Co3NiSi8 (C2/m), neutral Co-on-Si antisite (site 4 of 4), 36-atom cell by TM -> electronic density of states near the Fermi level (within about 0.4 eV) 0.332 states/eV per atom, spin polarization near E_F -4.20 %
Cu2ZnO4 (R3m), Au substituting for Zn (6-fold site), 1 in 4 by LDA -> electronic density of states near the Fermi level (within about 0.4 eV) 0.856 states/eV per atom
N₆Sc₃TaTi₂ (C2/m), neutral Sc antisite on the Ti site (Sc(Ti)), simulation box of 36 atoms by r²SCAN -> electronic density of states near the Fermi level (within about 0.4 eV) 0.298 states/eV per atom
Cu (Fm3̄m) by r²SCAN -> electronic density of states near the Fermi level (within about 0.4 eV) 0.286 states/eV per atom
Au2GeSb (R-3m), neutral Sb vacancy, 28-atom cell by PBEsol (remark: doubtful: the cell's symmetry or starting geometry may have kept it from a lower structure) -> electronic density of states near the Fermi level (within about 0.4 eV) 0.495 states/eV per atom
BRh₆Sc₂ (Fm3̄m), neutral B self-interstitial (Bᵢ), simulation box of 36 atoms by r²SCAN -> electronic density of states near the Fermi level (within about 0.4 eV) 0.645 states/eV per atom
Co₇Ge₆Ti₄ (Im3̄m), Ni on the Ti site (Ni(Ti)), 25% Ni-doped by r²SCAN -> electronic density of states near the Fermi level (within about 0.4 eV) 0.548 states/eV per atom
Cd₂Co₂La₄Zn (Pm) by r²SCAN -> electronic density of states near the Fermi level (within about 0.4 eV) 0.834 states/eV per atom
Al₃Ru₂ (I4/mmm), Au on the Al site (Au(Al)) (next to 6 Al and 8 Ru), 1 out of 15 by HSE06 -> electronic density of states near the Fermi level (within about 0.4 eV) 0.188 states/eV per atom
Ga₆Rh₄Sr (P6̄m2), neutral Ga vacancy (V(Ga)) (5-fold site), simulation box of 33 atoms by r²SCAN -> electronic density of states near the Fermi level (within about 0.4 eV) 0.427 states/eV per atom
AuCu₃Sn₄Sr₂ (P4̄m2) by optPBE-vdW -> electronic density of states near the Fermi level (within about 0.4 eV) 0.427 states/eV per atom
Ga₉Mg₂Zn (P4/mmm), neutral Mg self-interstitial (Mgᵢ), simulation box of 24 atoms by PBEsol -> electronic density of states near the Fermi level (within about 0.4 eV) 0.321 states/eV per atom
Pt₄Se₅Te₅Ti (P3m1) by rVV10 -> electronic density of states near the Fermi level (within about 0.4 eV) 0.458 states/eV per atom, spin polarization near E_F 9.00 %, largest local magnetic moment (spin contribution) 0.203 μB
B₂Ga₂Mo₃ (Immm) by LAK -> electronic density of states near the Fermi level (within about 0.4 eV) 0.611 states/eV per atom
Fe₂MnNi₇Pd₂ (P4̄m2), Pt on the Pd site (Pt(Pd)), 1 out of 8 by r²SCAN -> electronic density of states near the Fermi level (within about 0.4 eV) 0.542 states/eV per atom, spin polarization near E_F -48.26 %, net spin magnetisation per cell 64.26 μB, largest local magnetic moment (spin contribution) 3.886 μB
Al₄NbRuTi₂ (Pmmm), neutral H interstitial (Hᵢ), simulation box of 32 atoms by r²SCAN -> electronic density of states near the Fermi level (within about 0.4 eV) 0.587 states/eV per atom
BiMg₆Sn₅ (Immm) by PBEsol -> electronic density of states near the Fermi level (within about 0.4 eV) 0.443 states/eV per atom, Voigt–Reuss–Hill shear modulus 11.44 GPa, VRH-averaged elastic modulus E 31.85 GPa, ν_H 0.392, longitudinal wave speed c_L in a polycrystal 3.419 km s⁻¹, transverse elastic wave velocity in the polycrystal 1.438 km s⁻¹
Al₂CuGaHf₃Rh₂ (Cm), neutral Rh vacancy (V(Rh)), simulation box of 27 atoms by PBEsol -> electronic density of states near the Fermi level (within about 0.4 eV) 0.387 states/eV per atom
infinite-layer SrCuO2 (P4/mmm), Si substituting for Cu, 1 in 8 by GAM -> electronic density of states near the Fermi level (within about 0.4 eV) 0.306 states/eV per atom
FeMgP₂Ru (I4̄m2), Pt on the Ru site (Pt(Ru)), 1 out of 5 by r²SCAN -> electronic density of states near the Fermi level (within about 0.4 eV) 0.399 states/eV per atom
delta-Al₃Ni₂, Ge on the Ni site (Ge(Ni)), 1 out of 12 by HSE06 -> electronic density of states near the Fermi level (within about 0.4 eV) 0.170 states/eV per atom
Co₃Ru₃TiW (P4̄m2), neutral Co vacancy (V(Co)) (next to 2 Co, 6 Ru, 2 Ti and 2 W), simulation box of 32 atoms by PBEsol -> electronic density of states near the Fermi level (within about 0.4 eV) 1.104 states/eV per atom
Zn3Al (P4/mmm) by PBEsol -> electronic density of states near the Fermi level (within about 0.4 eV) 0.311 states/eV per atom
HfPt₃Se₅Te₃ (P3m1), neutral Pt vacancy (V(Pt)) (site 3 of 3), simulation box of 36 atoms by r2SCAN+D3(BJ) -> electronic density of states near the Fermi level (within about 0.4 eV) 0.325 states/eV per atom
AuC₂Nb₄Si (P6̄m2), N on the C site (N(C)), 1 out of 8 by HSE12s -> electronic density of states near the Fermi level (within about 0.4 eV) 0.380 states/eV per atom
La₄Pd₂Sn₅ (C2/m) by r2SCAN+SOC -> electronic density of states near the Fermi level (within about 0.4 eV) 0.468 states/eV per atom
P₂Rh₅Y₂ (P4/mmm) by r2SCAN+SOC -> electronic density of states near the Fermi level (within about 0.4 eV) 0.451 states/eV per atom
Nb₅Rh (P2/m) by LDA -> electronic density of states near the Fermi level (within about 0.4 eV) 0.877 states/eV per atom
CuRuSn₄ (Fmmm) by r²SCAN -> electronic density of states near the Fermi level (within about 0.4 eV) 0.369 states/eV per atom
B₃Mo₃Ni (Cmcm), Cr on the Mo site (Cr(Mo)) (15-fold site), 1 out of 18 by HSE06 -> electronic density of states near the Fermi level (within about 0.4 eV) 0.276 states/eV per atom
NpFe4Al8 (I4/mmm), Si substituting for Al (14-fold site), 12.5% Si by HISS -> electronic density of states near the Fermi level (within about 0.4 eV) 0.283 states/eV per atom, spin polarization near E_F -30.05 %, net spin magnetisation per cell 13.71 μB, largest local magnetic moment (spin contribution) 3.584 μB
Ge₂RhYZn (I4̄m2), neutral Rh vacancy (V(Rh)), simulation box of 25 atoms by OFR2 -> electronic density of states near the Fermi level (within about 0.4 eV) 0.384 states/eV per atom